1. Nb2Ru3Mo4 [P-3m1, no. 164]: MACE-MPA-0 (machine-learned potential) lowest zone-center optical phonon frequency (negative if imaginary) 77.25 cm-1
2. LuCu3P2 [P-3m1]: HSE06 lowest zone-center optical phonon frequency (negative if imaginary) 85.95 cm-1
3. TaNbPt [P4/nmm]: SevenNet-l3i5 (machine-learned potential) lowest zone-center optical phonon frequency (negative if imaginary) 65.62 cm-1
4. Cd3Y4Fe2 [P2/m]: PBEsol lowest zone-center optical phonon frequency (negative if imaginary) 65.66 cm-1
5. Pb2HfTiO6 [Fm-3m, no. 225]: MACE-MPA-0+D3(BJ) (machine-learned potential) lowest zone-center optical phonon frequency (negative if imaginary) -129.6 cm-1
6. C12H4F4Cl2O2 [P-1, no. 2], at 2 GPa: r²SCAN+D3(BJ) lowest zone-center optical phonon frequency (negative if imaginary) 47.32 cm-1
7. WMoS3Se, two-dimensional crystal, uniaxially strained in-plane by -1%, normal to a shortest lattice vector: Stillinger-Weber (force field) lowest zone-center optical phonon frequency (negative if imaginary) 130.9 cm-1
8. ordered Mg3Ga0.5Al0.5 [P4/mmm, no. 123]: PBEsol lowest zone-center optical phonon frequency (negative if imaginary) 103.2 cm-1